Simulation summary

Within DFT (PBE), Ga$_{2}$AlAs$_{2}$Sb (I$\bar{4}$m2) (+0.5% biaxial strain parallel to (001)) is found to have a lattice parameter a of 4.206 angstrom, a unit-cell edge length c of 17.54 angstrom, a theoretical density of 4.687 g/cm3, a mean nearest-neighbour (NN) spacing of 2.541 angstrom, a smallest first-neighbour distance of aluminum of 2.511 angstrom and a maximum first-shell bond length around aluminum of 2.511 angstrom.
Within DFT (PBEsol), PdNi2 (Immm) (+2% biaxial strain in the (010) plane) is found to have a lattice parameter a of 2.657 angstrom, a length of lattice vector b of 3.421 angstrom, a unit-cell edge length c of 7.932 angstrom, a theoretical density of 10.31 g/cm3, a mean nearest-neighbour (NN) spacing of 2.505 angstrom and a smallest first-neighbour distance of palladium of 2.572 angstrom.
MgZnO2 (P3m1) (+1% biaxial strain in the (0001) plane) was studied in DFT-LDA, where its lattice parameter a equals 3.264 angstrom, its unit-cell edge length c equals 5.004 angstrom, its theoretical density equals 4.378 g/cm3, its mean nearest-neighbour (NN) spacing equals 1.958 angstrom, its smallest first-neighbour distance of zinc equals 1.964 angstrom and its maximum first-shell bond length around zinc equals 1.965 angstrom.
ordered Mg$_{0.2}$Zn$_{0.8}$O (C2/m) (-1% biaxial strain parallel to (001)) was studied in r2SCAN meta-GGA, where its lattice parameter a equals 9.878 angstrom, its length of lattice vector b equals 2.982 angstrom, its unit-cell edge length c equals 7.389 angstrom, its theoretical density equals 6.370 g/cm3, its mean nearest-neighbour (NN) spacing equals 2.104 angstrom and its smallest first-neighbour distance of zinc equals 2.110 angstrom.
Within DFT (PBEsol), CoPtNi (P3m1) (ε_[11$\bar{2}$0] = -0.75%, uniaxial) is found to have a lattice parameter a of 2.618 angstrom, a unit-cell edge length c of 6.219 angstrom, a theoretical density of 14.14 g/cm3, a mean nearest-neighbour (NN) spacing of 2.474 angstrom, a smallest first-neighbour distance of nickel of 2.411 angstrom and a maximum first-shell bond length around nickel of 2.650 angstrom.
Within DFT (PBE), TlPbI3 (Pm-3m) (at 2 GPa) is found to have a lattice parameter a of 6.126 angstrom, a theoretical density of 5.724 g/cm3, a mean nearest-neighbour (NN) spacing of 3.317 angstrom, a smallest first-neighbour distance of iodine of 3.063 angstrom, a maximum first-shell bond length around iodine of 3.063 angstrom and a volumetric strain of -9.686 %. In the lab, TlPbI3 (perovskite-like) at ambient pressure shows a density of 6.6 g/cm³.
Within DFT (PBEsol), KPb$_{2}$PCl$_{2}$ (P$\bar{6}$m2) (pressure: 2 GPa) is found to have a lattice parameter a of 4.026 angstrom, a unit-cell edge length c of 11.42 angstrom, a theoretical density of 5.750 g/cm3, a mean nearest-neighbour (NN) spacing of 2.942 angstrom, a smallest first-neighbour distance of chlorine of 3.010 angstrom and a maximum first-shell bond length around chlorine of 3.140 angstrom.
Within DFT (PBEsol), VNbO$_{4}$ (Cmmm) is found to have a lattice parameter a of 6.568 angstrom, a length of lattice vector b of 6.661 angstrom, a unit-cell edge length c of 2.954 angstrom, a theoretical density of 5.341 g/cm3, a mean nearest-neighbour (NN) spacing of 1.972 angstrom and a smallest first-neighbour distance of oxygen of 1.962 angstrom.